Simulation summary

PBE+D3(BJ) run on copper bismuth chloride CuBiCl4 (space group C2/m, No. 12) finished: mean distance from the Bi site to its 6 nearest neighbours = 2.730 Å